Computed values

| Compound | Symmetry | System | Method | Result | experimental value |
|---|---|---|---|---|---|
| NaLiBi2O6 | R3, #146 | - | MACE-MPA-0 (machine-learned potential) | elastic stiffness constant C44 9.09 GPa; VRH Poisson's ratio 0.297; polycrystalline longitudinal elastic wave velocity vl 3.374 km/s; polycrystalline transverse sound velocity 1.811 km/s; Debye characteristic temperature from elastic data 248.5 K | - |
| HfTaNb2N4 | P3m1 | - | PET-MAD-S 1.6 (machine-learned potential) | elastic stiffness constant C44 191.3 GPa; VRH Poisson's ratio 0.183; polycrystalline longitudinal elastic wave velocity vl 6.881 km/s; polycrystalline transverse sound velocity 4.285 km/s; Debye characteristic temperature from elastic data 630.5 K | - |
| InBPAs | R3m | - | LDA | elastic stiffness constant C44 -9.66 GPa | - |
| ZnSc2GeO6 | P-6m2, #187 | - | MACE-MPA-0 (machine-learned potential) | elastic stiffness constant C44 62.56 GPa; VRH Poisson's ratio 0.358; polycrystalline longitudinal elastic wave velocity vl 6.433 km/s; polycrystalline transverse sound velocity 3.026 km/s; Debye characteristic temperature from elastic data 446.5 K | - |
| Hg4S3Se | P3m1, #156 | cell parameters taken from Cd4S3Se | Stillinger-Weber (force field) | elastic stiffness constant C44 20.49 GPa; VRH Poisson's ratio 0.346; polycrystalline longitudinal elastic wave velocity vl 3.486 km/s; polycrystalline transverse sound velocity 1.692 km/s; Debye characteristic temperature from elastic data 192.2 K | - |
| Th2BiN2 | I4/mmm, #139 | - | PET-OMat-S (machine-learned potential) | elastic stiffness constant C44 26.35 GPa; VRH Poisson's ratio 0.270; polycrystalline longitudinal elastic wave velocity vl 3.420 km/s; polycrystalline transverse sound velocity 1.920 km/s; Debye characteristic temperature from elastic data 221.6 K | - |
| simple cubic Bi | Pm-3m | - | r2SCAN | elastic stiffness constant C44 7.74 GPa; VRH Poisson's ratio 0.325 | Bi (α-As type, R-3m): Poisson's ratio 0.33 |
| SnGeSi14 | P-4m2, #115 | - | PET-OMat-S (machine-learned potential) | elastic stiffness constant C44 67.26 GPa; VRH Poisson's ratio 0.220; empirical-model Hv 8.327 GPa; polycrystalline longitudinal elastic wave velocity vl 7.358 km/s; polycrystalline transverse sound velocity 4.409 km/s; Debye characteristic temperature from elastic data 523.2 K | - |